{"formula": "SnAl₂Sc", "sg": "No. 139", "xc": "r2SCAN", "unscreened plasma energy of free electrons [eV]": 5.29, "least unscreened plasma energy over polarisations [eV]": 5.23, "lowest plasmon [eV]": 14.98, "sunlight absorbed by an opaque piece [%]": 36, "daylight through a 10 nm film [%]": 9, "width of hyperbolic range [eV]": 0.00}
{"formula": "WO(P2O7)", "sg": "Pnma", "xc": "r²SCAN+rVV10", "hole mass (along b) [m_e]": 5.3, "hole mass (along a) [m_e]": 8.9, "hole mass (along c) [m_e]": 15}
{"formula": "C₁₃H₁₃NOS", "sg": "No. 4", "xc": "r²SCAN+rVV10", "distance to the next valence band [eV]": 0.06}
{"formula": "Au₂SrBa₄O₈", "sg": "No. 139", "xc": "r2SCAN", "shear modulus [GPa]": 31.1, "Young's modulus [GPa]": 83.6, "Poisson ratio": 0.34, "density [g/cm³]": 7.53, "hydrostatic bulk modulus [GPa]": 88.8, "universal anisotropy index": 4.1}
{"formula": "Ta2Rh5Pt", "sg": "Pbam", "xc": "r2SCAN", "energy of formation [eV/atom]": -0.7}
{"formula": "Sr₄Li₂Si₄ON₈", "sg": "No. 128", "xc": "r²SCAN+SOC", "valence spin splitting [meV]": 0.00, "valence spin splitting coefficient α [eV Å]": 0.00, "conduction spin splitting [meV]": 0.00, "conduction spin splitting coefficient α [eV Å]": 0.00}
{"formula": "InIr₂Ba₂", "sg": "No. 15", "xc": "r2SCAN", "electrons per atom (filled shells, In 5p)": 2.4, "band centre from the Fermi level (filled shells, In 5p) [eV]": -2.35}
{"formula": "LuTaO4", "sg": "I41/a", "xc": "r2SCAN", "electron mass (in the ab plane) [m_e]": 2.1, "electron mass (along c) [m_e]": 21}
{"formula": "Mo₂Ce₂C₃", "sg": "No. 12", "xc": "r2SCAN", "electrons per atom (filled shells, Ce 5d)": 2.3, "electrons per atom (filled shells, Ce 4f)": 1.0, "band centre from the Fermi level (filled shells, Ce 4f) [eV]": -0.91, "electrons per atom (filled shells, Mo 4d)": 4.9, "band centre from the Fermi level (filled shells, Mo 4d) [eV]": -2.97, "electrons per atom (filled shells, C 2p)": 3.0}
{"formula": "In₂CdNa", "sg": "No. 63", "xc": "r2SCAN", "permittivity at 633 nm (ε1)": -10, "permittivity at 633 nm (ε2)": 27}
{"formula": "InVSe3", "sg": "P21/m", "xc": "r2SCAN", "largest spin moment within a sphere [μB]": 1.85}
{"formula": "SrZr(AsO4)2", "sg": "C2/m", "xc": "r2SCAN", "bulk over shear modulus": 1.53, "longitudinal sound speed [km/s]": 4.97, "transverse sound speed [km/s]": 2.93, "mean sound speed [km/s]": 3.25, "Debye temperature [K]": 392, "minimum lattice thermal conductivity [W/(m K)]": 0.99}
{"formula": "lithium tantalate", "sg": "No. 127", "xc": "r²SCAN shifted to the HSE06 gap", "onset of direct absorption at 1 per μm [eV]": 4.73, "calculated onset above band gap [eV]": 0.85, "onset of direct absorption at 10 per μm [eV]": 4.81, "direct absorption at 589 nm [per μm]": 0.00, "efficiency of an ideal solar cell 0.5 μm thick by direct absorption [%]": 0.0}
{"formula": "Y2Ir2Ga", "sg": "C2/c", "xc": "r2SCAN", "mean interband ε2 from 800 to 2500 nm": 35}
{"formula": "Zr₅Si₃B", "sg": "No. 193", "xc": "r2SCAN", "energy of formation [eV/atom]": -0.9}
{"formula": "TaZr₃C₂N₂", "sg": "No. 166", "xc": "r2SCAN", "energy of formation [eV/atom]": -1.4}
{"formula": "Na6At5Cl", "sg": "C2/m", "xc": "r²SCAN+rVV10", "electrons per atom (filled shells, At 6p)": 5.7, "band centre from the valence band top (filled shells, At 6p) [eV]": -1.14, "electrons per atom (filled shells, Cl 3p)": 5.8, "band centre from the valence band top (filled shells, Cl 3p) [eV]": -2.74}
{"formula": "Co₄Fe₃Mn", "sg": "No. 123", "xc": "r2SCAN", "wavelength (dip in reflectance) [nm]": 520, "reflectance (dip in reflectance) [%]": 53}
{"formula": "NpPb₂TlCl₈", "sg": "No. 47", "xc": "r²SCAN+rVV10", "nearest neighbours (Np–Cl) [Å]": 2.84, "nearest neighbours (Pb–Cl) [Å]": 2.85, "nearest neighbours (Tl–Cl) [Å]": 3.12}
{"formula": "LaScRuO6", "sg": "P312", "xc": "r2SCAN", "colour CIELAB (L*)": 60, "colour CIELAB (a*)": -4, "colour CIELAB (b*)": 0.00, "colour CIELAB (C*)": 4}
{"formula": "WFe4Al", "sg": "F-43m", "xc": "r2SCAN", "volume [Å³/atom]": 13}
{"formula": "Ni₁₂ZrB₆", "sg": "No. 166", "xc": "r2SCAN", "shear modulus [GPa]": 94.7, "Young's modulus [GPa]": 250, "Poisson ratio": 0.32, "density [g/cm³]": 7.82, "hydrostatic bulk modulus [GPa]": 234, "universal anisotropy index": 0.55}
{"formula": "Fe2Pt2Cu", "sg": "C2/m", "xc": "r2SCAN", "sizes of spin moments (with spin-orbit coupling, Fe) [μB]": 3.21, "sizes of spin moments (with spin-orbit coupling, Pt) [μB]": 0.36, "net spin moment (with spin-orbit coupling) [μB per formula unit]": 6.98}
{"formula": "Rb2NaGaAs2", "sg": "Ibam", "xc": "r²SCAN+rVV10", "hole mass (along a) [m_e]": 0.61, "hole mass (along c) [m_e]": 2.2, "hole mass (along b) [m_e]": 8.0}